Calculated properties

Nb2IrPt5 in I4/mmm, #139, uniaxial [100] strain of -2%
functional: PBEsol
remark: without LO-TO splitting
top optical phonon: 186 cm⁻¹

Ba2AlTaO6 in Fm-3m, on the lattice of Sr2AlTaO6
functional: PBEsol
lowest optical phonon at the zone centre (negative if imaginary): 150.6 cm⁻¹
mean electronic relative permittivity: 4.750
long-wavelength refractive index (mean over directions): 2.180
birefringence (extraordinary less ordinary index): 0.000

NaAgCdGeO4 in I-4, #82
functional: GW (G₀W₀@r2SCAN)
calculated smallest direct gap: 2.442 eV

Ta5Rh in P4/mmm
functional: LDA
density of states within about 0.2 eV of the Fermi level: 0.828 states/eV per atom

Mo2O3 in R-3c, +1.5% uniaxial strain along [11-20], other dimensions held
functional: PBEsol
lowest optical phonon at the zone centre (negative if imaginary): 238.4 cm⁻¹

β-TiCu3
functional: OFR2
density of states within about 0.2 eV of the Fermi level: 0.641 states/eV per atom

Sc3Ir2Ag in Cmmm, #65
functional: HSE06
calculated band gap: 0.00 eV

FeNi3S4 in P-43m, #215
functional: optB88-vdW+SOC
density of states within about 0.2 eV of the Fermi level: 0.620 states/eV per atom
largest spin moment on one atom: 0.919 μB
largest orbital moment on one atom, in size: 0.015 μB